Computed values

## CoPt2Ge4 in C2/m, (010) surface, 8.3 Å film
HSE12 results
work function φ: 4.50 eV

## (11-20)-oriented VTi2C surface in P6_3/mmc, no. 194, 7.3 Å thick film
HSEsol results
work function φ: 3.35 eV

## SrCa2Al, (110) film, about 8 Å thick (on the ordered crystal's own axes), with La for the outermost Ca
HSE06 results
work function φ: 2.98 eV

## (100)-oriented Mo4Ta5 surface in I4/mmm, no. 139, 9.6 Å thick film
r²SCAN+SOC results
work function φ: 4.01 eV

## SrCa2In2Ge in Cmcm, (010) surface, 5.8 Å film
PBEsol results
work function φ: 2.83 eV

## YPtSn in P-62m, (10-10) surface, 6.4 Å film
r²SCAN+SOC results
work function φ: 3.34 eV

## AlCu3Ag2, film with its surfaces parallel to the (001) planes, thickness: approx. 13 Å, indexing: ordered cell
PBEsol+SOC results
work function φ: 4.82 eV

## (100)-oriented BiPd7Te2 surface in I4/mmm, no. 139, 8.7 Å thick film
r²SCAN results
work function φ: 4.57 eV

## Y2PdGe in Amm2, (010) surface, 7.7 Å film
HSE06 results
work function φ: 3.36 eV

## Pt2W, film with its surfaces parallel to the (010) planes, about 8 Å thick, with iridium in place of the outermost platinum
PBEsol results
work function φ: 5.13 eV

## hexagonal ZrO in P-62m, (10-10) surface, 7.6 Å film
PBEsol results
work function φ: 3.49 eV

## (110)-oriented Au2CaBa surface in P4/mmm, no. 123, 10.6 Å thick film
SOGGA results
work function φ: 2.55 eV

## (110)-oriented NbTi2CN2 surface in I4mm, no. 107, 10.7 Å thick film
HSE06 results
work function φ: 3.00 eV

## CoRe2O8 in P-3m1, sheet, 2 layers
rev-vdW-DF2 results
work function φ: 7.04 eV

## Sc5SbSe5, film with its surfaces parallel to the (100) planes, film thickness ~12 Å, plane indexed on the ordered lattice, Al replacing the outermost Sc atoms
optB88-vdW results
work function φ: 5.61 eV

## ScHf2Rh4Zn in R-3m, (10-10) surface, 6.4 Å film
PBEsol results
work function φ: 3.83 eV

## VMoS3Se, iodine-on-sulfur substitution (site 2 of 3) in a sheet, 8.33% I doping
MGGAC results
remark: doubtful
work function φ: 6.23 eV

## (010)-oriented Ga2PdY2 surface in C2/m, no. 12, 8.6 Å thick film
r²SCAN results
work function φ: 3.57 eV

## Sr3Al2Sn4 in C2/m, (010) surface, 9.1 Å film
v2-sregTM results
work function φ: 3.42 eV

## HfZrAg in P4/nmm, (100) surface, 4.6 Å film
r²SCAN results
work function φ: 3.44 eV

## (11-20)-oriented Sn2ZnNi4Y surface in R-3m, no. 166, 4.2 Å thick film
r²SCAN results
work function φ: 4.30 eV

## sodium nickelate (NaNiO2) in Pmmn, no. 59, (010) slab, 6.8 Å thick film
optB88-vdW results
remark: doubtful
work function φ: 4.06 eV

## (101)-oriented Bi2CuTi4 surface in I4/mcm, no. 140, 10.9 Å thick film
PBEsol results
work function φ: 3.86 eV

## (110)-oriented SnNiMn surface in F-43m, no. 216, 4.1 Å thick film
r²SCAN results
work function φ: 4.25 eV

## (100)-oriented Ta2HfGe2 surface in P4/mbm, no. 127, 13.9 Å thick film
PBEsol results
work function φ: 4.45 eV

## (11-20)-oriented ZnAg2La surface in R-3m, no. 166, 11.4 Å thick film
PBEsol results
work function φ: 3.71 eV

## TaSn, (001) film, about 11 Å thick, with Ge for the outermost Sn
PBEsol results
work function φ: 4.15 eV

## Sr2ZnO2I2, N substituting for O in a sheet, 1 in 8
PBEsol results
work function φ: 5.57 eV

## SnGaBiTe in R3m, no. 160, two-dimensional structure, 2-layer
rVV10 results
remark: doubtful
work function φ: 4.21 eV

## (11-20)-oriented Al5Ni2Co2Ru surface in Cm, no. 8, 8.1 Å thick film
r²SCAN results
work function φ: 4.86 eV

## MgY4Te5 in I4/m, (001) surface, 9.1 Å film
LDA results
work function φ: 3.00 eV

## (110)-oriented In4Ni3 surface in C2/m, no. 12, 3.9 Å thick film
HSE06 results
work function φ: 3.67 eV